Simulation summary

Compound	System	Theory	Remark	log10(reaction probability per collision from the gas) at 300 °C, site blocking by the layer ignored
conversion of adsorbed (CH₃)₃CNH₂ to adsorbed CH₃C(CH₂)(CH₃)NH₂ plus adsorbed hydrogen on Ir(111) covered beforehand by 1.9 hfac per nm²	1.61 nm² cell, hfac: hexafluoroacetylacetonate	harmonic transition-state theory on RPBE//rev-vdW-DF2	any barrier to entering the layer is left out; may be too fast, as any rise to the separated fragments isn't counted	-14.2